DFT results

compound	symmetry	method	result
VRuRhPt	Pmmm, #47	DFT-PBEsol	volume 13.5 Å³ per atom
LuTi2Al4	I4/mmm, #139	r2SCAN+SOC	density of states within about 0.4 eV of the Fermi level 0.828 states/eV per atom